First-principles data

Crystal, Symmetry, Method, Remark, Result
ScRh6Sb4, P-6m2, DFT (r2SCAN), -, closest Rh–Sb contact distance 2.53 angstrom; closest Sc–Sb contact distance 3.15 angstrom
Au2PtCs5, Pbam, DFT (r2SCAN), -, Pt 5d PDOS at EF (states/eV/Pt atom) 0.042; Au 5d PDOS at EF (states/eV/Au atom) 0.007
C10H10Li2O8S2, P21/c, r2SCAN+rVV10, -, mean Bader charge on lithium atoms 0.91 e; mean Bader charge on hydrogen atoms 0.31 e; mean Bader charge on carbon atoms -0.05 e; mean Bader charge on oxygen atoms -1.40 e; mean Bader charge on sulfur atoms 3.39 e
Zr3N2, R-3c, DFT (r2SCAN), -, σ_abs/V for a small spherical nanoparticle in water at λ = 400–700 nm 18 μm²/μm³; σ_abs/V for a small spherical nanoparticle in water at λ = 700–1350 nm 7.0 μm²/μm³
PdSr4O6, R-3c, GW (G0W0 from r2SCAN), -, computed minimum direct band gap 3.71 eV; quasiparticle weight at the valence band maximum 0.74; quasi-particle pole strength at the conduction band bottom 0.76; computed Eg (with SOC) 3.71 eV; computed minimum vertical band gap in the presence of SOC 3.71 eV
CdMgSe2, Cm, r2SCAN+rVV10, -, C11 75.0 GPa; C12 39.4 GPa; C13 42.0 GPa; C22 73.8 GPa; C23 43.1 GPa; C33 70.5 GPa
Cs2SbH, Pnma, r2SCAN+rVV10, -, formation energy -0.5 eV/atom
GaZn4Cu7, P-1, DFT (r2SCAN), -, volume 12 Å³/atom
RbBaPdF6, Imma, DFT (r2SCAN), -, Bader volume averaged over Rb sites 28.7 Å3; Bader volume averaged over Ba sites 24.8 Å3; Bader volume averaged over Pd sites 12.4 Å3; Bader volume averaged over F sites 16.6 Å3
In8FeSc2, P4/mmm, DFT (r2SCAN), -, In 5p orbital occupancy per atom 2.1; mean energy of the filled indium 5p states measured from the Fermi level -3.56 eV
YPt2Si2, P4/nmm, DFT (r2SCAN), -, mean Bader charge on yttrium atoms 1.81 e; mean Bader charge on platinum atoms -1.87 e; mean Bader charge on silicon atoms 0.97 e
Pd6Ge2Sb, P-62m, DFT (r2SCAN), -, ε′(633 nm) -2.1; imaginary part of the dielectric function at 633 nm 23
Pd12Mn3Nb, P4/mmm, DFT (r2SCAN), -, Nb 4d orbital occupancy per atom 3.9; mean energy of the filled niobium 4d states measured from the Fermi level -3.29 eV; Mn 3d orbital occupancy per atom 5.4; mean energy of the filled manganese 3d states measured from the Fermi level -2.91 eV; Pd 4d orbital occupancy per atom 9.3; mean energy of the filled palladium 4d states measured from the Fermi level -2.85 eV
Rh2YbSi2, I4/mmm, DFT (r2SCAN), -, Bader volume averaged over Yb sites 15.0 Å3; Bader volume averaged over Rh sites 19.0 Å3; Bader volume averaged over Si sites 14.1 Å3
Ni7Y3Ge4, C2/m, DFT (r2SCAN), -, interband ε2 at 0.5 eV 82; interband ε2 at 0.75 eV 47; interband ε2 at 1 eV 35; interband ε2 at 1.25 eV 28; interband ε2 at 1.5 eV 22; interband ε2 at 2 eV 18
RhMgCa3, C2/m, DFT (r2SCAN), -, C46 -1.1 GPa
Pd8Sc, I4/mmm, DFT (r2SCAN), -, σ_abs/V for a small spherical nanoparticle in water at λ = 400–700 nm 16 μm²/μm³; σ_abs/V for a small spherical nanoparticle in water at λ = 700–1350 nm 4.2 μm²/μm³
ScIn, P4/mmm, DFT (r2SCAN), -, C11 97.9 GPa; C12 61.4 GPa; C13 54.7 GPa; C33 112 GPa; C44 61.3 GPa; C66 51.3 GPa
Ru3HoB2, P6/mmm, DFT (r2SCAN), -, C11 379 GPa; C12 194 GPa; C13 148 GPa; C33 423 GPa; C44 123 GPa
CuRb2F6, I4/mmm, hybrid DFT (HSE06), -, computed bandgap 2.0 eV
IrCdNa2Cl8, P2/m, r2SCAN+rVV10, -, convex hull distance ΔE_hull 56 meV per atom; cohesive energy 3.12 eV/atom; calculated density 3.67 g/cm³; SOC-corrected formation energy -1.325 eV/atom
Al6Ga12Mo, R-3, DFT (r2SCAN), -, reflectivity (450 nm) 70 %; reflectivity (550 nm) 69 %; reflectivity (633 nm) 71 %; reflectivity (650 nm) 72 %
ZnPd3Zr8, P4/mmm, DFT (r2SCAN), -, formation energy -0.4 eV/atom
GaZn3Rh4, I4/mmm, DFT (r2SCAN), -, G 91.6 GPa; E 239 GPa; Poisson's ratio σ 0.30; calculated density 10.6 g/cm³; bulk modulus 202 GPa; elastic anisotropy (universal index) 0.32
ferroaxinite (Al2FeCa2HSi4BO16), -, r2SCAN+U, -, C24 17.3 GPa; C25 0.5 GPa; C26 4.2 GPa; C34 4.1 GPa; C35 5.4 GPa; C36 -0.4 GPa
SrAu4Al2, I4/mmm, DFT (r2SCAN), -, interband ε2 at 3 eV 9.7; interband ε2 at 5 eV 5.2
BiAgMg3, P21/m, DFT (r2SCAN), -, Drude plasma energy ħΩ_p 4.75 eV; Fermi-surface rms average of vF 7.89 ×10⁵ m/s; λ × ρ0 18.0 ×10⁻¹⁶ Ω m²; lowest plasma frequency ωp 3.88 eV; maximum plasma energy ħω_p 5.37 eV; ρλ product along the best axis 14.6 ×10⁻¹⁶ Ω m²
Zr3C2P, P63/mmc, DFT (r2SCAN), -, σ_abs/V for a small spherical nanoparticle in water at λ = 400–700 nm 14 μm²/μm³; σ_abs/V for a small spherical nanoparticle in water at λ = 700–1350 nm 6.5 μm²/μm³
CaMo3B4O12, C2, r2SCAN+U, -, electron band mass 7.30 m_e
ScTl2RbBr6, R-3, r2SCAN+rVV10, -, absolute value of the nuclear quadrupole coupling constant of bromine 72.4 MHz; frequency of the uppermost Br NQR line 37.8 MHz
Hf2Se3, Cc, DFT (r2SCAN), "metallic, and in good metals electrons carry most of the heat", "electronic contribution to the thermal conductivity (WF law, PBEsol, 300 K) 7.2 W m-1 K-1; Pugh's ratio B/G 1.60; longitudinal elastic wave velocity (vl) 3.96 km/s; transverse wave speed cT 2.31 km/s; Debye sound velocity vD 2.56 km/s; θ_Debye 270 K; κph,min 0.60 W m-1 K-1"
Au2CoTa, P4mm, DFT (r2SCAN), -, maximum sphere-projected spin moment 1.79 μ_B